According to r²SCAN-D4/SMD//B3LYP-D4 with no outer waters, the aqueous conversion of [Cd(NH2OH)(H2O)5]²⁺ (octahedral, singlet, ligand bound by 1 amine N, protonated at O on N) to [Cd(NH2OH)(H2O)4]²⁺ (trigonal bipyramidal, singlet, ligand bound by 1 amine N, protonated at O on N) (balanced by liquid water; ligand, in any protonation state: hydroxylamine) (remark: not checked against measurements) has a standard-state Gibbs free energy change (25 °C) of 15.2 kJ mol⁻¹.
According to LC-ωPBE-D3(BJ)/SMD//B3LYP-D4 with no outer waters, the aqueous conversion of [Zr(C3H2O4)(OH)3(H2O)]⁻ (distorted octahedral, singlet, ligand bound by 2 carboxyl O) to [Zr(C3H2O4)(OH)3]⁻ (trigonal bipyramidal, singlet, ligand bound by 2 carboxyl O) (balanced by liquid water; ligand, in any protonation state: malonate) (remark: not checked against measurements) has a standard-state Gibbs free energy change (25 °C) of 11.9 kJ mol⁻¹.
According to LC-ωPBE-D3(BJ)/SMD//B3LYP-D4 with no outer waters, the aqueous conversion of [Ga(C3H3O4)(H2O)5]²⁺ (octahedral, singlet, ligand bound by 1 carboxyl O, protonated at carboxyl O) to [Ga(C3H3O4)(H2O)4]²⁺ (octahedral, singlet, ligand bound by 2 carboxyl O, protonated at carboxyl O) (balanced by liquid water; ligand, in any protonation state: malonate) (remark: not checked against measurements) has a standard-state Gibbs free energy change (25 °C) of 1.7 kJ mol⁻¹.
At the PBE0-D3(BJ)/SMD//B3LYP-D4 with no outer waters level, the aqueous conversion of [Cu(C3H4N2)(OH)(H2O)3]⁺ (square pyramidal, doublet, ligand bound by 1 ring N, protonated at ring N) to [Cu(C3H4N2)(OH)(H2O)2]⁺ (square planar, doublet, ligand bound by 1 ring N, protonated at ring N) (balanced by liquid water; ligand, in any protonation state: imidazole) (remark: not checked against measurements) shows a standard-state Gibbs free energy change (25 °C) of -0.9 kJ mol⁻¹.